W2NpNaO8 [I-4] | r²SCAN+U | size of the spin moment per neptunium atom with spin-orbit interaction included 3.36 μ_B | total spin magnetic moment with spin-orbit coupling 3.87 μB per formula unit
In2IrBa6 [P21/c] | DFT-r2SCAN | size of the spin moment per indium atom with spin-orbit interaction included 0.42 μ_B | total spin magnetic moment with spin-orbit coupling 2.94 μB per formula unit
Sc3NpB4O12 [C2] | DFT-r2SCAN | size of the spin moment per neptunium atom with spin-orbit interaction included 3.38 μ_B | total spin magnetic moment with spin-orbit coupling 3.88 μB per formula unit
Pu2CuLiO8 [Cmmm] | DFT-r2SCAN | size of the spin moment per copper atom with spin-orbit interaction included 0.61 μ_B | size of the spin moment per plutonium atom with spin-orbit interaction included 1.34 μ_B
Mn2IrBr8 [C2/m] | r²SCAN+U+rVV10 | size of the spin moment per manganese atom with spin-orbit interaction included 4.46 μ_B | size of the spin moment per iridium atom with spin-orbit interaction included 0.31 μ_B | total spin magnetic moment with spin-orbit coupling 9.12 μB per formula unit
CuNpO4 [P21/c] | DFT-r2SCAN | size of the spin moment per copper atom with spin-orbit interaction included 0.63 μ_B | size of the spin moment per neptunium atom with spin-orbit interaction included 0.91 μ_B
Cs3K2PuF9 [P-3m1] | DFT-r2SCAN | size of the spin moment per plutonium atom with spin-orbit interaction included 3.34 μ_B | total spin magnetic moment with spin-orbit coupling 3.84 μB per formula unit
W2V3Fe3Li4O16 [P1] | r²SCAN+U | size of the spin moment per vanadium atom with spin-orbit interaction included 1.46 μ_B | total spin magnetic moment with spin-orbit coupling 1.00 μB per formula unit
LaPuH2I4 [P-6m2] | r²SCAN+rVV10 | size of the spin moment per plutonium atom with spin-orbit interaction included 4.28 μ_B | total spin magnetic moment with spin-orbit coupling 4.85 μB per formula unit
PuZnCsCl6 [P312] | r²SCAN+rVV10 | size of the spin moment per plutonium atom with spin-orbit interaction included 4.54 μ_B | total spin magnetic moment with spin-orbit coupling 4.86 μB per formula unit
plutonium(III) oxysulfide [P63/mmc] | DFT-r2SCAN | size of the spin moment per plutonium atom with spin-orbit interaction included 4.12 μ_B | total spin magnetic moment with spin-orbit coupling 4.84 μB per formula unit
NpICl3 [P21/m] | r²SCAN+rVV10 | size of the spin moment per neptunium atom with spin-orbit interaction included 2.75 μ_B
Pa2Tl3NaTe6 [C2/m] | r²SCAN+rVV10 | size of the spin moment per protactinium atom with spin-orbit interaction included 0.95 μ_B
W4VNb5 [P4/mmm] | DFT-r2SCAN | size of the spin moment per vanadium atom with spin-orbit interaction included 1.43 μ_B
TcRa3O6 [C2/m] | DFT-r2SCAN | size of the spin moment per technetium atom with spin-orbit interaction included 0.51 μ_B
Rh2FeNp [P4/mmm] | DFT-r2SCAN | size of the spin moment per neptunium atom with spin-orbit interaction included 2.86 μ_B | size of the spin moment per iron atom with spin-orbit interaction included 3.12 μ_B | size of the spin moment per rhodium atom with spin-orbit interaction included 0.43 μ_B | total spin magnetic moment with spin-orbit coupling 0.57 μB per formula unit
PuMnTlBr6 [P-31c] | r²SCAN+U | size of the spin moment per manganese atom with spin-orbit interaction included 4.57 μ_B | size of the spin moment per plutonium atom with spin-orbit interaction included 4.65 μ_B
LiUF4 [C2/c] | r²SCAN+U | size of the spin moment per uranium atom with spin-orbit interaction included 2.43 μ_B
SnY6Sb2 [P-62m] | r²SCAN+rVV10 | size of the spin moment per yttrium atom with spin-orbit interaction included 0.30 μ_B | total spin magnetic moment with spin-orbit coupling 4.01 μB per formula unit
FrNp2F8 [C2/m] | r²SCAN+U | size of the spin moment per neptunium atom with spin-orbit interaction included 2.96 μ_B | total spin magnetic moment with spin-orbit coupling 6.74 μB per formula unit
MnAgTl2Br6 [C2/m] | r²SCAN+U+rVV10 | size of the spin moment per silver atom with spin-orbit interaction included 0.18 μ_B | size of the spin moment per manganese atom with spin-orbit interaction included 4.28 μ_B | total spin magnetic moment with spin-orbit coupling 4.01 μB per formula unit
BiCeOS2 [P4/nmm] | r²SCAN+rVV10 | size of the spin moment per cerium atom with spin-orbit interaction included 0.71 μ_B | total spin magnetic moment with spin-orbit coupling 0.75 μB per formula unit
Sc2Ni3Pt3 [Pmmm] | DFT-r2SCAN | size of the spin moment per nickel atom with spin-orbit interaction included 0.47 μ_B | total spin magnetic moment with spin-orbit coupling 1.17 μB per formula unit
ReYRa2O6 [Fm-3m] | DFT-r2SCAN | size of the spin moment per rhenium atom with spin-orbit interaction included 0.82 μ_B
CoRh2IrO8 [P2/m] | r²SCAN+U | size of the spin moment per rhodium atom with spin-orbit interaction included 0.20 μ_B | size of the spin moment per iridium atom with spin-orbit interaction included 0.09 μ_B | total spin magnetic moment with spin-orbit coupling 0.72 μB per formula unit
NpFeCd2O6 [P-1] | r²SCAN+U | size of the spin moment per iron atom with spin-orbit interaction included 3.38 μ_B | size of the spin moment per neptunium atom with spin-orbit interaction included 1.12 μ_B | total spin magnetic moment with spin-orbit coupling 4.94 μB per formula unit
MnPt3Al2 [Imma] | DFT-r2SCAN | size of the spin moment per manganese atom with spin-orbit interaction included 4.04 μ_B
Np3CaCs4O12 [Im-3m] | r²SCAN+U | size of the spin moment per neptunium atom with spin-orbit interaction included 0.92 μ_B
manganese(II) antimonate [P321] | r²SCAN+U | size of the spin moment per manganese atom with spin-orbit interaction included 4.23 μ_B | total spin magnetic moment with spin-orbit coupling 1.67 μB per formula unit
NpTl2O4 [I4/mmm] | DFT-r2SCAN | size of the spin moment per neptunium atom with spin-orbit interaction included 0.86 μ_B
Fe2Bi3 [R-3c] | DFT-r2SCAN | size of the spin moment per iron atom with spin-orbit interaction included 2.85 μ_B
Cs2PaI4Cl2 [C2/m] | r²SCAN+rVV10 | size of the spin moment per protactinium atom with spin-orbit interaction included 0.86 μ_B | total spin magnetic moment with spin-orbit coupling 0.94 μB per formula unit